1. YAl2Ge2 (space group P-3m1): r²SCAN rms Fermi velocity 8.11 10⁵ m/s, a-axis plasma frequency 5.78 eV, ω$_{p}$,b 5.78 eV, ω$_{p}$,c 1.81 eV